First-principles data

At the r²SCAN linear response level, the vanadium manganese boride VMn2B4 (Immm, orthorhombic) (transition: Curie) shows a linear-response mean-field estimate of the Curie point of 1330 K, a Weiss temperature from linear-response exchange parameters of 1330 K and a magnon bandwidth from linear-response theory of 504 meV. According to r²SCAN+DMFT at 600 K with a fixed double counting, paramagnetic, with an assumed rate for phonons, intermetallic CoNi6Al (Fm-3m, cubic) (double counting: fixed, bands: r2scan, kelvin: 600) has a ρ(T = 600 K) calculated within DMFT of 37.2 μΩ·cm. According to HSE06, chalcopyrite AlCuS2 (temperature: 300) has a lattice thermal conductivity along the most conductive direction at 300 K from the Boltzmann transport equation with HSE06 of 6.15 W m⁻¹ K⁻¹, a κL,avg (300 K, isotopically pure, BTE, HSE06) of 6.09 W m⁻¹ K⁻¹, a four-phonon scattering rate normalized to the total rate for heat-carrying phonons at 300 K (BTE at the HSE06 level) of 14.9 %, a phonon mean free path at 50% cumulative lattice thermal conductivity at 300 K (BTE, HSE06) of 197.3 nm, a HSE06 lattice thermal conductivity in the a direction at 300 K from the phonon BTE of 6.02 W m⁻¹ K⁻¹ and a bb component of the lattice thermal conductivity tensor at 300 K (BTE with HSE06 force constants) of 6.02 W m⁻¹ K⁻¹. At the r2SCAN level, the (210) surface of B2 ZrRu (Pm-3m) shows a work function of 3.71 eV. According to r2SCAN, the (102) face of cadmium beryllium selenide Cd3BeSe4 (I-42m, tetragonal) has an ionization potential of 6.03 eV. At the r²SCANh level, the barium strontium oxide BaSr2O3 (P-3m1, trigonal) shows a formation energy of -2.88 eV atom⁻¹. At the r2SCAN level, Sc3GeN2 (P-3m1, trigonal) shows a magnetic moment of 0.00 Bohr magnetons per atom. At the r2SCAN level, the sodium lithium zinc oxide NaLiZn3O4 (Cm, monoclinic) shows a formation energy of -1.67 eV atom⁻¹. At the r2SCAN level, intermetallic ScPtAl (Pnma, orthorhombic) shows a current spin polarization P (majority minus minority) of 0.00 %, a smallest principal plasma frequency of 2.83 eV, a maximum plasma frequency over all directions of 4.23 eV, a resistivity–MFP product of 17.9 10⁻¹⁶ Ω m², a (ρλ)_min (best transport axis) of 14.8 10⁻¹⁶ Ω m² and a product of bulk resistivity and mean free path along the least favourable axis of 29.9 10⁻¹⁶ Ω m². According to PBEsol, intermetallic Zr2NiAl3 (R-3m, rhombohedral) has a mass density of 5.48 g/cm^3, an energy relative to competing phases of 18 meV/atom and a N(EF) of 1.02 per eV per atom. According to r2SCAN, the barium copper germanide BaCu2Ge (R-3m, rhombohedral) has a theoretical bandgap energy of 0.00 eV. At the r2SCAN level, BeAl2SiN4 (Pc) (temperature: 300) shows a κL along the highest-κ direction at 300 K (r2SCAN, BTE) of 125.04 W m⁻¹ K⁻¹, an isotopically pure average lattice thermal conductivity at 300 K (r2SCAN, BTE) of 117.24 W m⁻¹ K⁻¹, a fractional four-phonon contribution to the inverse lifetime of heat-carrying phonons at 300 K from Boltzmann transport theory at the r2SCAN level of 1.5 %, a phonon mean-free-path at a normalised accumulated thermal conductivity of 0.5 at 300 K (Peierls–Boltzmann equation, r²SCAN) of 238.1 nm, a lattice thermal conductivity along the a axis at 300 K from the Boltzmann transport equation with r2SCAN of 124.35 W m⁻¹ K⁻¹ and a lattice thermal conductivity along the b axis at 300 K (BTE, r2SCAN) of 103.69 W m⁻¹ K⁻¹. According to r²SCAN+U, the radium chromium oxide RaCr2O6 (Cmcm, orthorhombic) has a cell volume per atom of 15.0 Å³ per atom. At the r2SCAN level, LaMo5O8 (P21/c) (remark: the magnetic order is undecided) shows a highest magnetic moment on any atom of 0.42 μB, a magnetization of 0.00 T and an energy of the lowest non-ferromagnetic order relative to the ferromagnetic state of -1 meV per magnetic atom. According to harmonic phonons (r²SCAN, with PBEsol's Born charges), Cs2Gd4Cu4S9 (C2/m) has a softest optical mode frequency at the Γ point (r2SCAN, negative for an unstable mode) of 2 cm-1, a highest zone-centre mode frequency from r²SCAN, neglecting LO–TO splitting of 321 cm-1, a r2SCAN frequency of the softest cell-doubling mode (imaginary shown as negative) of -6 cm-1 and a r²SCAN maximum phonon frequency ω_max of 326 cm-1. According to r²SCAN+rVV10, In4SbTe3 (Pm-3m, cubic) has a bandwidth of hyperbolic dispersion of 0.00 eV, a CIELAB chroma of 9, a CIE L* of 76, an a* (+ red, − green) of 3, a CIELAB b* of -9 and a lowest plasma energy Ep over electric-field directions of 6.16 eV.